Q: What does PET-MAD-S 1.6 (machine-learned potential) give for rutile TiO₂ (P4₂/mnm) (under 10 GPa)?
A: The relative enthalpy ΔH vs. the P21/c polymorph is 19.17 meV/atom.